DFT results

With DFT-r2SCAN, we obtain for Sc4C7 (space group P21/c) a resistivity times mean free path along worst axis of 695 ×10⁻¹⁶ Ω m².
With DFT-r2SCAN, we obtain for Sc4RuIr3 (space group I4/mmm) a resistivity times mean free path along worst axis of 16.0 ×10⁻¹⁶ Ω m².
Calculations on Tb2Ru3Si5 (space group Ibam) with DFT-r2SCAN yield a resistivity times mean free path along worst axis of 128 ×10⁻¹⁶ Ω m².
Calculations on La2MnPd3As4 (space group P-4m2) with DFT-r2SCAN yield a resistivity times mean free path along worst axis of 58.2 ×10⁻¹⁶ Ω m².
Calculations on CaMg4Sn3 (space group P4/mmm) with DFT-r2SCAN yield a resistivity times mean free path along worst axis of 91.5 ×10⁻¹⁶ Ω m².
With DFT-r2SCAN, we obtain for CaBe2Ge2-type SmNi2As2 a resistivity times mean free path along worst axis of 30.6 ×10⁻¹⁶ Ω m².
With DFT-r2SCAN, we obtain for Ti6CuAl (space group P-6m2) a resistivity times mean free path along worst axis of 39.2 ×10⁻¹⁶ Ω m².
With r2SCAN+rVV10, we obtain for protactinium diantimonide (space group P4/nmm) a resistivity times mean free path along worst axis of 116 ×10⁻¹⁶ Ω m².
With DFT-r2SCAN, we obtain for Sc4MoAl3 (space group I4/mmm) a resistivity times mean free path along worst axis of 27.1 ×10⁻¹⁶ Ω m².
With r2SCAN+rVV10, we obtain for NiTeS (space group P3m1) a resistivity times mean free path along worst axis of 16.7 ×10⁻¹⁶ Ω m².
With DFT-r2SCAN, we obtain for V2W3Mo2 (space group C2/m) a resistivity times mean free path along worst axis of 9.63 ×10⁻¹⁶ Ω m².
Calculations on LaAg5Al7 (space group Imm2) with DFT-r2SCAN yield a resistivity times mean free path along worst axis of 22.7 ×10⁻¹⁶ Ω m².
Calculations on MgCrB14 (space group Imma) with DFT-r2SCAN yield a resistivity times mean free path along worst axis of 51.1 ×10⁻¹⁶ Ω m².
With DFT-r2SCAN, we obtain for Sr2Pd4SnSi3 (space group P-4m2) a resistivity times mean free path along worst axis of 37.8 ×10⁻¹⁶ Ω m².
With DFT-r2SCAN, we obtain for NiRhGa2 (space group P4/mmm) a resistivity times mean free path along worst axis of 11.9 ×10⁻¹⁶ Ω m².
Calculations on Ca2PtGa2 (space group C2/m) with DFT-r2SCAN yield a resistivity times mean free path along worst axis of 49.8 ×10⁻¹⁶ Ω m².
Calculations on NbPt2Cu (space group Pmmn) with DFT-r2SCAN yield a resistivity times mean free path along worst axis of 16.0 ×10⁻¹⁶ Ω m².
Calculations on Hf2Ru5B4 (space group Pbam) with DFT-r2SCAN yield a resistivity times mean free path along worst axis of 51.8 ×10⁻¹⁶ Ω m².
Calculations on Y2Pt2Ge (space group C2/c) with DFT-r2SCAN yield a resistivity times mean free path along worst axis of 36.1 ×10⁻¹⁶ Ω m².
With DFT-r2SCAN, we obtain for Ta4GeP (space group P4/mcc) a resistivity times mean free path along worst axis of 21.4 ×10⁻¹⁶ Ω m².
With DFT-r2SCAN, we obtain for W5Mo7 (space group P2/m) a resistivity times mean free path along worst axis of 7.77 ×10⁻¹⁶ Ω m².
Calculations on Sc3Pd2Pt (space group P-3m1) with DFT-r2SCAN yield a resistivity times mean free path along worst axis of 10.7 ×10⁻¹⁶ Ω m².
With DFT-r2SCAN, we obtain for Hf2AuB2 (space group Cmmm) a resistivity times mean free path along worst axis of 13.4 ×10⁻¹⁶ Ω m².
With DFT-r2SCAN, we obtain for ScMo (space group P4/nmm) a resistivity times mean free path along worst axis of 25.9 ×10⁻¹⁶ Ω m².
Calculations on CaLaSi2 (space group Pmc21) with DFT-r2SCAN yield a resistivity times mean free path along worst axis of 51.5 ×10⁻¹⁶ Ω m² and a spin polarisation of current of 28 %.
Calculations on CoPd8Zn2 (space group C2/m) with DFT-r2SCAN yield a resistivity times mean free path along worst axis of 18.1 ×10⁻¹⁶ Ω m² and a spin polarisation of current of 32 %.
With DFT-r2SCAN, we obtain for CaY3Mg8 (space group P3m1) a resistivity times mean free path along worst axis of 27.5 ×10⁻¹⁶ Ω m².
Calculations on BaAu6Si (space group R-3m) with DFT-r2SCAN yield a resistivity times mean free path along worst axis of 22.5 ×10⁻¹⁶ Ω m².
Calculations on NiPd4Au (space group Pmmm) with DFT-r2SCAN yield a resistivity times mean free path along worst axis of 12.6 ×10⁻¹⁶ Ω m² and a spin polarisation of current of 31 %.
With DFT-r2SCAN, we obtain for YFeSn3 (space group Cmmm) a resistivity times mean free path along worst axis of 79.1 ×10⁻¹⁶ Ω m².
With DFT-r2SCAN, we obtain for LaY2ScSe4 (space group P2/m) a resistivity times mean free path along worst axis of 13.1 ×10⁻¹⁶ Ω m².
With DFT-r2SCAN, we obtain for InHf4N2S (space group P-6m2) a resistivity times mean free path along worst axis of 38.8 ×10⁻¹⁶ Ω m².